Simulation summary

The etch step (*O)2SiF2 + HF(g) + NH3(g) → (*O)SiF3 + *OH + NH3(g) (HF breaking the Si-O back bond, with NH3 as the proton's relay) on F-covered SiO₂(0001) (α-quartz, 9.7 F/nm²) (supercell cross-section 1.44 nm²) was studied in HSE06-D3(BJ)//r2SCAN+rVV10 with a CCSD(T) cluster correction (remark: not checked against measurements), where its reaction energy from separated reactants to separated products equals 0.03 eV and its reaction energy before product desorption (relative to isolated reactants) equals -0.57 eV. Within r2SCAN, Nb on Hf's site next to Si on Hf's site in monoclinic HfO2 (space group P21/c) (net spin 0 μB at charge +1 and 1 μB at charge 0) (remark: such energies were too low in their lab check) is found to have a vertical optical emission energy, conduction band to defect, charge +1 before capture of 0.36 eV and a vertical electron photoionization energy of the defect in charge state 0 of 1.99 eV.